Simulation summary

[HSE06@PBE] Ga2AlSb3 (space group P3m1), (11-20) surface, 4.4 Å film: theoretical band gap = 1.65 eV
[PBE+D3(BJ)] Al₃BN₄ (space group P4̄3m): theoretical band gap = 3.34 eV
[PBE] (101)-oriented intermetallic PdNi₂ surface (space group I4/mmm), 10.3 Å thick film: theoretical band gap = 0.00 eV
[HSE06] Pb₃CdS₄ (lead cadmium sulfide) (space group R3̄m), (112̄0) face, 6.1 Å thick film: theoretical band gap = 0.88 eV
[PBEsol] WIr₃O₈ (tungsten iridium oxide) (space group P2/m): theoretical band gap = 0.00 eV
[PBEsol] (112̄0)-oriented Al₂CS surface (space group R3m), 6.9 Å thick film: theoretical band gap = 1.08 eV
[HSEsol] MgCd₂Zn₃O₆ (magnesium cadmium zinc oxide) (space group Cm): theoretical band gap = 1.99 eV
[HSE06@PBE] Cd2SSe (space group P3m1), (11-20) surface, 6.3 Å film: theoretical band gap = 2.69 eV